DFT results

Formula & Symmetry & Method & Result \\
\hline
In$_2$Mg$_8$Pt & Immm, orthorhombic & r²SCAN & n(Pt 5d) per atom summed over filled states 9.5; normalized first moment of the occupied Pt 5d projected density of states about E$_F$ -3.56 eV; n(In 5s) per atom summed over filled states 1.7; normalized first moment of the occupied In 5s projected density of states about E$_F$ -5.88 eV; n(In 5p) per atom summed over filled states 3.9; normalized first moment of the occupied In 5p projected density of states about E$_F$ -2.46 eV \\
HfRuTi$_4$ & C2/m, monoclinic & r²SCAN & bulk modulus K 139 GPa \\
AlPd$_2$Zr$_2$ & P4/mbm, tetragonal & r²SCAN & interband contribution to ε$_2$ at 3 eV 15; interband contribution to ε$_2$ at 5 eV 9.2 \\
CuF$_8$Tl$_2$ & C2/m, monoclinic & r²SCAN & n-type DOS effective mass 0.43 mₑ; effective density of states for electrons at T = 300 K 7e+18 per cm³; E(next same-spin CB) − E(lowest CB) 0.75 eV; hole mass 4.0 mₑ; hole DOS mass m$_{dh}$ 5.9 mₑ; valence-band effective DOS at 300 K 3.6e+20 per cm³ \\
V2W5Mo5 & C2/m & r²SCAN & elastic stiffness C11 477 GPa; elastic stiffness C12 178 GPa; elastic stiffness C13 188 GPa; elastic stiffness C22 445 GPa; elastic stiffness C23 217 GPa; elastic stiffness C33 436 GPa \\
CoMoNb$_2$ & P4/mmm, tetragonal & r²SCAN & optical absorption per unit volume of a small spherical particle in water between 400 and 700 nm 9.0 μm²/μm³; optical absorption per unit volume of a small spherical particle in water between 700 and 1350 nm 3.3 μm²/μm³ \\
CsAgOsCl6 & C2 & r2SCAN+rVV10 & magnetic moment 0.0 μ_B/atom \\
NbSe$_8$Ti$_3$ & R$\bar{3}$m, rhombohedral & r2SCAN+rVV10 & average Bader charge of Ti 1.68 e; average Bader charge of Nb 1.71 e; average Bader charge of Se -0.84 e \\
Au$_2$BaP & I$\bar{4}$m2, tetragonal & r2SCAN+rVV10 & N(E$_F$) with SOC 0.43 per eV per atom \\
LaP$_2$Pd$_2$Sr & P$\bar{3}$m1, trigonal & r²SCAN & average QTAIM atomic volume of Sr 18.4 Å3; average QTAIM atomic volume of La 20.7 Å3; average QTAIM atomic volume of Pd 21.9 Å3; average QTAIM atomic volume of P 23.3 Å3 \\
BaCu12Si6 & R-3m & r²SCAN & average QTAIM atomic volume of Ba 26.0 Å3; average QTAIM atomic volume of Cu 13.2 Å3; average QTAIM atomic volume of Si 15.9 Å3 \\
La2HfRh4As3 & P-4m2 & r²SCAN & ε$_1$ at 633 nm 6.4; imaginary part of the dielectric constant at a wavelength of 633 nm 18 \\
CeRb$_2$Se$_4$Th & P2/m, monoclinic & r2SCAN+rVV10 & heat of formation -1.9 eV per atom \\
KO$_5$Rb$_3$Sb$_2$ & Cm, monoclinic & r2SCAN + spin-orbit coupling & spin-orbit-induced spin splitting in the valence band 0.00 meV; spin-orbit-induced spin splitting in the conduction band 0.00 meV \\
MgPt$_{12}$Y$_3$ & P4/mmm, tetragonal & r²SCAN & elastic stiffness C11 266 GPa; elastic stiffness C12 152 GPa; elastic stiffness C13 153 GPa; elastic stiffness C33 265 GPa; elastic stiffness C44 90.3 GPa; elastic stiffness C66 88.9 GPa \\
CuNO$_3$ & R$\bar{3}$c, rhombohedral & r²SCAN & ΔE$_{hull}$ 164 meV/atom; cohesive energy 3.73 eV per atom; theoretical density 4.20 g/cm³ \\